Relaxed structures from a DFT study of N on C's site at the 90° Shockley partial in C (Fd-3m)

They can include metastable forms and reference structures, such as a clean host or a free molecule. Learned potentials proposed many of the starting structures, and made any amorphous part.

The defect in the dipole's cell (C575N, net moment 1 μB), relaxed in r2SCAN:
576
Lattice="12.3639 -12.4029 0.0097 13.8274 12.4029 -0.0127 0 0 10.0687" pbc="T T T"
C 12.926 -10.569 0.021
C 14.337 -10.037 0.02
C 9.909 -8.529 0.018
C 14.277 -8.493 0.014
C 11.361 -7.995 0.016
C 15.7 -7.962 0.009
C 6.92 -6.469 0.014
C 11.338 -6.442 0.011
C 15.686 -6.437 0.006
C 8.393 -5.931 0.006
C 12.797 -5.926 0.01
C 12.817 -4.38 0.007
C 17.137 -4.418 0.002
C 5.402 -3.851 0.005
C 14.283 -3.873 0.004
C 18.577 -3.937 0.011
C 9.896 -3.844 0.006
C 18.6 -2.428 0.011
C 22.819 -2.393 0.014
C 9.959 -2.289 0.008
C 14.352 -2.33 0
C 2.362 -1.815 0.02
C 11.477 -1.79 0.005
C 24.089 -0.284 -0.001
C 2.2 -0.247 0.037
C 11.629 -0.243 0.015
C 22.626 0.183 0.021
C 0.713 0.265 0.023
C 4.983 0.317 0.049
C 13.115 0.261 0
C 22.364 1.75 0.029
C 13.254 1.807 0.003
C 4.835 1.893 0.008
C 8.999 1.932 0.017
C 19.256 2.224 0.024
C 14.744 2.313 -0.002
C 23.807 2.324 0.014
C 10.431 2.38 0.005
C 19.266 3.808 0.012
C 10.486 3.906 0.004
C 14.817 3.859 0.001
C 20.756 4.341 0.009
C 11.933 4.399 0.002
C 16.302 4.363 0.001
C 11.954 5.932 0.004
C 16.319 5.92 0.002
C 7.638 5.952 -0.004
C 9.078 6.446 0.01
C 13.401 6.443 0.002
C 17.79 6.44 0.004
C 9.072 7.96 0.021
C 13.383 7.985 0.002
C 17.769 8.007 0
C 10.495 8.48 0.007
C 14.822 8.506 0.002
C 14.759 10.053 0.003
C 11.855 10.551 0
C 20.023 -1.94 0.07
C 20.079 -0.483 0.185
C 8.776 0.449 0.173
C 7.275 0.459 0.843
C 6.948 1.946 1.139
C 7.662 -3.816 1.235
C 7.674 -2.234 1.204
C 9.263 -1.74 1.249
C 18.071 -0.32 1.227
C 15.291 0.241 1.236
C 8.328 2.478 1.248
C 5.483 4.461 1.23
C 10.759 -10.586 1.279
C 12.18 -10.05 1.279
C 12.109 -8.505 1.274
C 16.426 -8.468 1.262
C 9.148 -8.032 1.275
C 13.545 -7.981 1.272
C 9.128 -6.454 1.268
C 13.524 -6.44 1.268
C 17.842 -6.436 1.253
C 6.18 -5.944 1.271
C 10.602 -5.928 1.27
C 14.969 -5.925 1.265
C 19.287 -5.949 1.262
C 6.17 -4.351 1.261
C 10.617 -4.367 1.267
C 14.989 -4.392 1.263
C 19.29 -4.446 1.27
C 12.101 -3.861 1.267
C 16.439 -3.895 1.26
C 20.721 -3.937 1.302
C 16.497 -2.358 1.256
C 20.708 -2.416 1.333
C 3.132 -2.322 1.278
C 12.17 -2.314 1.266
C 17.944 -1.886 1.258
C 22.119 -1.889 1.285
C 4.591 -1.762 1.286
C 13.66 -1.808 1.26
N 22.075 -0.413 1.261
C 13.796 -0.263 1.253
C 4.439 -0.199 1.346
C 9.516 -0.189 1.311
C 24.76 0.248 1.265
C 2.896 0.293 1.308
C 10.973 0.284 1.282
C 19.908 1.68 1.316
C 11.102 1.834 1.267
C 15.447 1.784 1.25
C 2.715 1.856 1.272
C 21.539 2.198 1.278
C 12.566 2.331 1.263
C 16.977 2.274 1.25
C 4.103 2.404 1.261
C 17.031 3.832 1.257
C 21.495 3.807 1.268
C 12.637 3.874 1.261
C 8.347 3.964 1.257
C 18.529 4.333 1.271
C 9.785 4.431 1.261
C 14.103 4.38 1.259
C 9.799 5.944 1.265
C 14.126 5.926 1.26
C 18.534 5.919 1.264
C 11.236 6.447 1.262
C 15.587 6.441 1.26
C 11.223 7.974 1.264
C 15.567 7.994 1.26
C 12.65 8.496 1.261
C 17.022 8.526 1.26
C 12.594 10.037 1.26
C 14.007 10.568 1.261
C 13.865 12.139 1.262
C 19.55 0.148 1.409
C 7.372 -0.158 2.317
C 6.207 2.472 2.436
C 12.931 -10.567 2.538
C 14.34 -10.034 2.538
C 9.911 -8.529 2.532
C 14.279 -8.493 2.531
C 11.363 -7.995 2.531
C 15.702 -7.967 2.525
C 6.919 -6.47 2.529
C 11.339 -6.443 2.528
C 15.687 -6.441 2.522
C 8.391 -5.928 2.523
C 12.798 -5.926 2.526
C 17.123 -5.936 2.515
C 12.818 -4.381 2.524
C 17.136 -4.426 2.518
C 8.395 -4.342 2.513
C 18.575 -3.958 2.521
C 14.282 -3.873 2.521
C 5.434 -3.821 2.525
C 9.89 -3.838 2.526
C 18.593 -2.474 2.526
C 22.831 -2.397 2.537
C 9.943 -2.278 2.53
C 14.35 -2.331 2.517
C 5.392 -2.221 2.517
C 2.355 -1.817 2.533
C 11.47 -1.786 2.53
C 15.813 -1.834 2.512
C 7.021 -1.699 2.452
C 15.939 -0.285 2.499
C 24.098 -0.285 2.529
C 2.195 -0.246 2.544
C 11.622 -0.242 2.544
C 17.396 0.186 2.469
C 22.615 0.185 2.489
C 0.721 0.265 2.532
C 13.118 0.262 2.527
C 17.657 1.734 2.529
C 13.257 1.807 2.52
C 22.364 1.751 2.512
C 4.81 1.943 2.527
C 8.967 1.881 2.516
C 14.748 2.312 2.514
C 23.811 2.323 2.519
C 10.417 2.357 2.523
C 19.265 3.804 2.546
C 10.478 3.895 2.52
C 14.819 3.859 2.516
C 6.203 3.969 2.471
C 20.757 4.339 2.527
C 11.93 4.392 2.519
C 16.305 4.363 2.516
C 7.633 4.458 2.507
C 11.953 5.927 2.52
C 16.322 5.924 2.517
C 7.639 5.959 2.517
C 9.081 6.447 2.525
C 13.4 6.44 2.519
C 17.797 6.446 2.519
C 9.077 7.958 2.537
C 13.383 7.982 2.519
C 17.78 8.024 2.516
C 10.501 8.477 2.525
C 14.821 8.504 2.519
C 14.757 10.051 2.519
C 11.864 10.549 2.523
C 19.976 -1.936 2.628
C 8.823 0.319 2.553
C 19.255 2.218 2.57
C 5.032 0.446 2.7
C 19.666 -0.463 2.905
C 6.522 0.454 3.377
C 18.146 -0.446 3.599
C 21.973 -0.323 3.746
C 6.851 1.934 3.671
C 10.754 -10.588 3.796
C 12.178 -10.051 3.796
C 12.109 -8.505 3.792
C 16.424 -8.463 3.789
C 9.16 -8.013 3.79
C 13.544 -7.982 3.789
C 9.136 -6.446 3.784
C 13.524 -6.441 3.786
C 17.844 -6.436 3.772
C 6.179 -5.945 3.787
C 10.605 -5.924 3.785
C 14.968 -5.927 3.782
C 19.285 -5.946 3.784
C 6.17 -4.354 3.781
C 10.62 -4.366 3.783
C 14.988 -4.396 3.78
C 19.291 -4.442 3.79
C 20.725 -3.951 3.812
C 12.103 -3.86 3.782
C 16.435 -3.902 3.776
C 7.658 -3.817 3.771
C 16.489 -2.377 3.772
C 20.718 -2.447 3.841
C 3.122 -2.331 3.785
C 12.174 -2.315 3.782
C 7.667 -2.231 3.752
C 17.924 -1.928 3.757
C 22.098 -1.894 3.786
C 4.56 -1.763 3.782
C 13.662 -1.807 3.777
C 9.224 -1.741 3.809
C 13.799 -0.261 3.779
C 4.29 -0.192 3.844
C 15.284 0.242 3.764
C 24.771 0.247 3.783
C 2.846 0.287 3.812
C 10.924 0.29 3.816
C 20.135 1.716 3.844
C 11.093 1.834 3.786
C 15.441 1.788 3.774
C 2.711 1.859 3.791
C 12.565 2.329 3.779
C 16.961 2.285 3.771
C 21.593 2.282 3.794
C 4.102 2.42 3.788
C 8.292 2.397 3.758
C 17.026 3.839 3.776
C 21.528 3.841 3.783
C 8.33 3.927 3.765
C 12.636 3.874 3.778
C 18.525 4.342 3.788
C 9.776 4.413 3.776
C 14.103 4.379 3.776
C 5.485 4.457 3.751
C 9.793 5.934 3.781
C 14.126 5.925 3.777
C 18.532 5.922 3.78
C 11.235 6.438 3.778
C 15.586 6.438 3.776
C 11.225 7.964 3.779
C 15.566 7.991 3.776
C 12.652 8.492 3.779
C 17.018 8.521 3.775
C 12.599 10.034 3.779
C 14.012 10.567 3.78
C 13.878 12.139 3.78
C 9.37 -0.193 3.857
C 20.511 0.174 3.958
C 6.43 -0.177 4.832
C 17.544 0.193 4.949
C 14.278 -8.492 5.049
C 15.702 -7.96 5.044
C 6.92 -6.468 5.047
C 11.339 -6.441 5.046
C 15.688 -6.434 5.041
C 8.394 -5.931 5.04
C 12.798 -5.925 5.044
C 17.129 -5.927 5.033
C 8.4 -4.351 5.029
C 12.818 -4.38 5.042
C 17.146 -4.409 5.036
C 5.402 -3.851 5.04
C 14.284 -3.872 5.038
C 18.592 -3.924 5.045
C 9.896 -3.844 5.04
C 18.629 -2.395 5.05
C 22.827 -2.419 5.041
C 5.344 -2.294 5.03
C 9.959 -2.288 5.042
C 14.353 -2.329 5.035
C 11.476 -1.789 5.04
C 15.824 -1.833 5.025
C 6.798 -1.725 4.964
C 15.99 -0.29 4.994
C 24.097 -0.289 5.031
C 11.628 -0.243 5.049
C 22.647 0.189 4.996
C 13.114 0.261 5.035
C 17.695 1.737 5.002
C 13.254 1.807 5.037
C 22.374 1.757 5.049
C 4.835 1.893 5.043
C 14.744 2.314 5.032
C 23.812 2.328 5.047
C 10.431 2.38 5.039
C 6.209 2.452 4.968
C 19.268 3.809 5.045
C 10.486 3.906 5.038
C 14.817 3.859 5.035
C 6.199 3.958 5
C 20.757 4.343 5.04
C 7.632 4.447 5.021
C 11.933 4.398 5.037
C 16.303 4.363 5.035
C 7.638 5.95 5.029
C 11.955 5.93 5.038
C 16.319 5.92 5.036
C 9.08 6.44 5.042
C 13.401 6.442 5.037
C 17.79 6.44 5.037
C 13.384 7.983 5.037
C 17.769 8.007 5.034
C 10.502 8.466 5.035
C 14.823 8.505 5.037
C 14.76 10.052 5.04
C 11.859 10.543 5.034
C 12.928 -10.568 5.059
C 14.339 -10.036 5.057
C 9.912 -8.526 5.052
C 11.363 -7.993 5.05
C 20.074 -1.933 5.135
C 2.363 -1.815 5.056
C 2.202 -0.247 5.076
C 0.718 0.264 5.064
C 4.983 0.317 5.084
C 8.999 1.932 5.051
C 19.26 2.225 5.058
C 9.075 7.949 5.054
C 8.776 0.449 5.208
C 20.401 -0.456 5.418
C 7.275 0.459 5.877
C 21.895 -0.448 6.134
C 7.674 -2.234 6.239
C 18.088 -0.32 6.247
C 6.948 1.946 6.173
C 10.75 -10.589 6.314
C 12.176 -10.052 6.314
C 12.108 -8.506 6.309
C 16.426 -8.469 6.296
C 9.147 -8.03 6.308
C 13.544 -7.982 6.306
C 9.128 -6.453 6.302
C 13.524 -6.44 6.302
C 17.841 -6.438 6.286
C 19.284 -5.955 6.296
C 6.18 -5.944 6.305
C 10.602 -5.928 6.304
C 14.97 -5.925 6.299
C 19.289 -4.456 6.304
C 6.171 -4.351 6.295
C 10.617 -4.367 6.302
C 14.99 -4.391 6.296
C 20.72 -3.967 6.34
C 12.101 -3.861 6.301
C 16.441 -3.893 6.293
C 7.662 -3.816 6.27
C 16.501 -2.356 6.287
C 3.132 -2.323 6.314
C 12.169 -2.313 6.3
C 17.95 -1.881 6.29
C 22.114 -1.942 6.299
C 4.592 -1.762 6.321
C 13.659 -1.808 6.293
C 9.263 -1.74 6.284
C 13.796 -0.262 6.286
C 9.516 -0.189 6.345
C 15.292 0.241 6.267
C 24.74 0.244 6.299
C 2.896 0.292 6.345
C 10.973 0.284 6.316
C 11.102 1.834 6.302
C 15.447 1.784 6.283
C 2.715 1.855 6.308
C 21.537 2.213 6.309
C 12.566 2.332 6.298
C 16.977 2.275 6.283
C 4.102 2.404 6.296
C 8.328 2.477 6.282
C 17.031 3.833 6.291
C 21.493 3.812 6.299
C 12.636 3.874 6.296
C 8.347 3.962 6.291
C 18.529 4.335 6.304
C 9.785 4.429 6.295
C 14.103 4.381 6.294
C 5.482 4.46 6.264
C 9.799 5.94 6.3
C 14.125 5.926 6.295
C 18.534 5.92 6.297
C 11.236 6.444 6.298
C 15.587 6.44 6.295
C 11.223 7.97 6.299
C 15.567 7.994 6.295
C 12.648 8.494 6.297
C 17.022 8.525 6.295
C 12.59 10.034 6.295
C 14.003 10.567 6.297
C 13.857 12.137 6.301
C 20.716 -2.473 6.373
C 4.44 -0.199 6.382
C 19.9 1.694 6.357
C 19.543 0.155 6.468
C 7.372 -0.158 7.352
C 17.122 -5.939 7.549
C 8.395 -4.342 7.547
C 14.35 -2.331 7.55
C 15.813 -1.834 7.543
C 7.021 -1.699 7.486
C 15.94 -0.285 7.528
C 24.034 -0.294 7.535
C 17.397 0.185 7.494
C 22.493 0.197 7.513
C 22.337 1.755 7.549
C 14.748 2.313 7.548
C 6.207 2.471 7.47
C 6.203 3.967 7.506
C 7.633 4.456 7.542
C 12.926 -10.569 7.572
C 14.338 -10.035 7.573
C 9.905 -8.531 7.566
C 14.277 -8.494 7.565
C 11.359 -7.997 7.566
C 15.7 -7.968 7.559
C 6.919 -6.47 7.564
C 11.337 -6.444 7.562
C 15.685 -6.442 7.556
C 8.391 -5.928 7.557
C 12.797 -5.927 7.56
C 12.817 -4.382 7.558
C 17.134 -4.428 7.551
C 18.572 -3.963 7.553
C 14.282 -3.874 7.554
C 5.434 -3.822 7.56
C 9.89 -3.838 7.56
C 18.589 -2.479 7.557
C 22.819 -2.399 7.57
C 9.943 -2.278 7.564
C 5.392 -2.222 7.552
C 2.353 -1.817 7.568
C 11.47 -1.786 7.564
C 2.192 -0.247 7.579
C 11.622 -0.242 7.578
C 0.712 0.264 7.566
C 8.823 0.319 7.587
C 13.118 0.262 7.561
C 17.654 1.736 7.563
C 13.257 1.808 7.554
C 4.81 1.942 7.562
C 8.967 1.881 7.55
C 19.246 2.229 7.606
C 23.797 2.318 7.554
C 10.417 2.357 7.558
C 19.261 3.809 7.581
C 10.478 3.895 7.555
C 14.819 3.859 7.551
C 20.755 4.34 7.561
C 11.93 4.393 7.555
C 16.305 4.363 7.551
C 11.952 5.928 7.556
C 16.322 5.924 7.551
C 7.638 5.955 7.551
C 9.081 6.44 7.563
C 13.399 6.441 7.554
C 17.797 6.446 7.554
C 9.075 7.945 7.576
C 13.381 7.982 7.555
C 17.78 8.024 7.551
C 10.496 8.474 7.563
C 14.819 8.504 7.554
C 14.754 10.05 7.554
C 11.847 10.548 7.552
C 19.972 -1.948 7.655
C 5.032 0.445 7.735
C 19.649 -0.459 7.905
C 6.522 0.454 8.411
C 18.133 -0.453 8.629
C 6.851 1.934 8.705
C 10.74 -10.591 8.826
C 12.171 -10.055 8.829
C 12.105 -8.508 8.825
C 16.423 -8.464 8.823
C 9.156 -8.016 8.826
C 13.542 -7.984 8.823
C 9.135 -6.448 8.819
C 13.522 -6.443 8.82
C 17.842 -6.439 8.806
C 6.179 -5.945 8.822
C 10.604 -5.925 8.82
C 14.966 -5.93 8.816
C 19.283 -5.949 8.818
C 6.17 -4.354 8.815
C 10.619 -4.367 8.817
C 14.985 -4.398 8.813
C 19.285 -4.448 8.824
C 20.719 -3.955 8.845
C 12.103 -3.861 8.816
C 16.43 -3.906 8.809
C 7.658 -3.818 8.805
C 16.482 -2.38 8.803
C 3.122 -2.331 8.819
C 12.174 -2.315 8.816
C 7.667 -2.231 8.787
C 17.915 -1.937 8.788
C 22.076 -1.886 8.828
C 4.559 -1.764 8.816
C 13.662 -1.808 8.811
C 9.225 -1.741 8.843
C 13.799 -0.261 8.812
C 21.921 -0.325 8.825
C 15.284 0.242 8.796
C 24.73 0.248 8.803
C 2.845 0.286 8.845
C 11.093 1.834 8.821
C 15.44 1.788 8.808
C 2.71 1.859 8.824
C 12.565 2.329 8.813
C 16.959 2.285 8.806
C 21.579 2.279 8.832
C 4.102 2.419 8.822
C 8.292 2.397 8.793
C 17.025 3.839 8.811
C 21.523 3.839 8.821
C 8.33 3.926 8.801
C 12.636 3.874 8.813
C 18.523 4.344 8.823
C 9.776 4.413 8.813
C 14.103 4.379 8.811
C 5.484 4.455 8.785
C 9.793 5.933 8.818
C 14.125 5.925 8.811
C 18.531 5.923 8.815
C 11.233 6.441 8.815
C 15.586 6.438 8.811
C 11.22 7.971 8.817
C 15.565 7.991 8.81
C 12.647 8.496 8.813
C 17.017 8.521 8.81
C 12.59 10.039 8.812
C 14.005 10.569 8.812
C 13.859 12.138 8.806
C 20.7 -2.453 8.871
C 4.29 -0.192 8.878
C 9.37 -0.193 8.891
C 10.924 0.29 8.851
C 20.116 1.72 8.877
C 20.452 0.172 8.977
C 6.43 -0.177 9.866
C 6.798 -1.725 9.998
C 15.986 -0.29 10.029
C 17.53 0.191 9.988
C 17.691 1.735 10.039
C 6.209 2.452 10.002
C 6.199 3.958 10.035
C 17.124 -5.932 10.068
C 8.4 -4.352 10.063
C 5.344 -2.294 10.065
C 15.822 -1.835 10.059
C 7.632 4.448 10.057
